Computed values

Crystal & Space group & Theory & Result \\
\hline
orthorhombic Ti$_3$Ga$_3$Al$_2$ & Pmmm & r²SCAN & elastic stiffness C11 210 GPa; elastic stiffness C12 74.4 GPa; elastic stiffness C13 78.8 GPa; elastic stiffness C22 201 GPa; elastic stiffness C23 67.5 GPa; elastic stiffness C33 213 GPa \\
orthorhombic Mo$_2$Ir$_2$PtB$_5$ & Imm2 & r²SCAN & elastic stiffness C44 145 GPa; elastic stiffness C55 153 GPa; elastic stiffness C66 153 GPa \\
tetragonal Sc$_5$Ni$_4$Pd & P4/mmm & r²SCAN & elastic stiffness C11 180 GPa; elastic stiffness C12 84.0 GPa; elastic stiffness C13 87.9 GPa; elastic stiffness C33 180 GPa; elastic stiffness C44 48.7 GPa; elastic stiffness C66 48.6 GPa \\
monoclinic Sr$_4$AuBi$_2$Sb$_2$ & C2/m & r2SCAN+rVV10 & elastic stiffness C44 15.7 GPa; elastic stiffness C55 19.9 GPa; elastic stiffness C66 7.1 GPa; elastic stiffness C15 5.4 GPa; elastic stiffness C25 -3.7 GPa; elastic stiffness C35 -0.2 GPa \\
Ca2PtZn7 & P-4m2 & r²SCAN & elastic stiffness C11 79.3 GPa; elastic stiffness C12 61.7 GPa; elastic stiffness C13 63.2 GPa; elastic stiffness C33 112 GPa; elastic stiffness C44 27.6 GPa; elastic stiffness C66 28.3 GPa \\
monoclinic YAu$_2$(SO$_4$)$_4$ & C2/m & r²SCAN & elastic stiffness C44 26.8 GPa; elastic stiffness C55 20.7 GPa; elastic stiffness C66 20.8 GPa; elastic stiffness C15 15.2 GPa; elastic stiffness C25 11.7 GPa; elastic stiffness C35 13.0 GPa \\
monoclinic Mg$_4$IrAg & C2/m & r²SCAN & elastic stiffness C44 62.3 GPa; elastic stiffness C55 43.8 GPa; elastic stiffness C66 65.9 GPa; elastic stiffness C15 -28.4 GPa; elastic stiffness C25 -6.2 GPa; elastic stiffness C35 24.9 GPa \\
Mn1 O7 P2 Ra1 & P-1 & r2SCAN+U & elastic stiffness C44 27.5 GPa; elastic stiffness C55 23.9 GPa; elastic stiffness C66 22.4 GPa; elastic stiffness C14 -2.3 GPa; elastic stiffness C15 0.6 GPa; elastic stiffness C16 8.0 GPa \\
monoclinic Ba$_2$CaF$_8$ & Cm & r²SCAN & elastic stiffness C44 21.6 GPa; elastic stiffness C55 21.4 GPa; elastic stiffness C66 27.4 GPa; elastic stiffness C15 -1.2 GPa; elastic stiffness C25 12.9 GPa; elastic stiffness C35 4.5 GPa \\
CaLaY2Bi4 & P2/m & r2SCAN+rVV10 & elastic stiffness C46 18.8 GPa \\
Ag2SnSe3 & Fdd2 & r2SCAN+rVV10 & elastic stiffness C44 16.9 GPa; elastic stiffness C55 17.5 GPa; elastic stiffness C66 8.7 GPa \\
VCl3 & P-1 & r2SCAN+U+rVV10 & elastic stiffness C11 62.2 GPa; elastic stiffness C12 21.0 GPa; elastic stiffness C13 4.7 GPa; elastic stiffness C22 62.0 GPa; elastic stiffness C23 5.3 GPa; elastic stiffness C33 25.7 GPa \\
Cl4 F2 Rb2 Ru1 & C2/m & r2SCAN+rVV10 & elastic stiffness C46 -0.2 GPa \\
monoclinic Y$_6$As$_3$PS$_2$ & C2/m & r²SCAN & elastic stiffness C44 86.4 GPa; elastic stiffness C55 52.0 GPa; elastic stiffness C66 49.2 GPa; elastic stiffness C15 17.2 GPa; elastic stiffness C25 -9.3 GPa; elastic stiffness C35 -7.2 GPa \\
rhombohedral Sr$_6$N$_2$Te$_3$ & R-3c & r2SCAN+rVV10 & elastic stiffness C11 84.5 GPa; elastic stiffness C12 25.7 GPa; elastic stiffness C13 17.0 GPa; elastic stiffness C33 102 GPa; elastic stiffness C44 23.8 GPa; elastic stiffness C14 1.5 GPa \\
Sc3IrGaAl2Ge2 & Amm2 & r²SCAN & elastic stiffness C11 226 GPa; elastic stiffness C12 71.6 GPa; elastic stiffness C13 74.3 GPa; elastic stiffness C22 203 GPa; elastic stiffness C23 56.8 GPa; elastic stiffness C33 202 GPa \\
monoclinic LaNb$_7$O$_{12}$ & P2$_1$/c & r²SCAN & elastic stiffness C11 345 GPa; elastic stiffness C12 112 GPa; elastic stiffness C13 121 GPa; elastic stiffness C22 243 GPa; elastic stiffness C23 140 GPa; elastic stiffness C33 308 GPa \\
trigonal MgZnSnF$_6$ & P312 & r²SCAN & elastic stiffness C11 123 GPa; elastic stiffness C12 69.4 GPa; elastic stiffness C13 60.5 GPa; elastic stiffness C33 81.3 GPa; elastic stiffness C44 32.5 GPa; elastic stiffness C15 -11.8 GPa \\
YZr2As3 & Immm & r²SCAN & elastic stiffness C44 42.3 GPa; elastic stiffness C55 117 GPa; elastic stiffness C66 44.5 GPa \\
monoclinic Dy$_2$CoGe$_2$ & C2/m & r²SCAN & elastic stiffness C11 169 GPa; elastic stiffness C12 65.0 GPa; elastic stiffness C13 44.7 GPa; elastic stiffness C22 189 GPa; elastic stiffness C23 56.7 GPa; elastic stiffness C33 182 GPa \\
monoclinic BYF & C2/m & r²SCAN & elastic stiffness C44 29.5 GPa; elastic stiffness C55 41.8 GPa; elastic stiffness C66 19.0 GPa; elastic stiffness C15 -0.9 GPa; elastic stiffness C25 -11.5 GPa; elastic stiffness C35 -16.1 GPa \\
hexagonal HoAuSn & P6$_3$mc & r²SCAN & elastic stiffness C11 165 GPa; elastic stiffness C12 87.8 GPa; elastic stiffness C13 44.7 GPa; elastic stiffness C33 127 GPa; elastic stiffness C44 55.5 GPa \\
Au1 Ni5 Te8 & F-43m & r²SCAN & elastic stiffness C11 108 GPa; elastic stiffness C12 64.9 GPa; elastic stiffness C44 28.2 GPa \\
tetragonal BaLaB$_{12}$ & P4/mmm & r²SCAN & elastic stiffness C11 452 GPa; elastic stiffness C12 25.0 GPa; elastic stiffness C13 24.3 GPa; elastic stiffness C33 447 GPa; elastic stiffness C44 109 GPa; elastic stiffness C66 109 GPa \\